Calculated properties

NbMoGa6 (space group P4/mmm)
functional: PBEsol
crystallographic density Dx: 8.34 g/cc
density of states at the Fermi level: 0.46 per eV per atom